Calculated properties

Task: estimate the r2SCAN result for a Ga atom (bonded to 3 O and 1 H; to 4 O without the defect; 1.78 Å from the defect) at an O vacancy holding one H (charge +1; as H on metal; the missing O was bonded to 2 Ga and 2 Zn; nearest metals Ga at 1.8 Å, Ga at 1.9 Å, Zn at 2.6 Å, Zn at 3.3 Å and Zn at 3.6 Å) in a-InGaZnO4 at a low density of 5.24 g/cm³ (remark: such values missed their lab check; a learned potential made the glass).
Answer: ⁷¹Ga NMR quadrupolar coupling parameter C_Q 28.5 MHz and asymmetry parameter η of the electric field gradient tensor 0.67